DFT results

Sr$_{2}$Ca$_{2}$FePtO$_{8}$ (space group Amm2) by r2SCAN meta-GGA (remark: doubtful: the cell and its end members may not have kept one structure) -> alloy formation enthalpy from the Cmmm parent compounds Sr$_{4}$FePtO$_{8}$ and Ca$_{4}$FePtO$_{8}$ 10.50 meV per atom